Computed values

crystal	case	theory	remark	result
Cl-passivated Si(001)-(2×1) with one Ge atom immediately below the reaction site	reaction GeH4(g) + Cl* → H* + GeH3Cl(g) (exchange with a surface group; the two bonds swap partners) at a surface Si atom, periodic surface cell, 2.36 nm²	HSE06-D3(BJ)//r²SCAN+rVV10	not checked against measurements	activation barrier (from the adsorbed state) 1.59 eV; transition-state energy (relative to the separated reactants) 1.43 eV; reverse barrier (from the adsorbed products) 1.24 eV; overall barrier (largest rise from any state to a later one, desorption included) 1.59 eV
a-HfO₂ slab with 6.7 surface OH per nm²	reaction O-H* + Hf(MeCp)2Me2 → O-Hf(MeCp)2Me* + CH4 (Hf(MeCp)2Me2 = dimethylbis(methylcyclopentadienyl)hafnium) at a full inhibitor layer of bis(dimethylamino)dimethylsilane (bound by SiMe2(NMe2)2 + H* → SiC4H12N* + C2H7N; 1.7 per nm²), simulation cell cross-section 1.19 nm²	optB88-vdW//r²SCAN+rVV10	not checked against measurements; crowded by its periodic images; one patch of a glass that a learned potential made	activation barrier (from the adsorbed state) 1.80 eV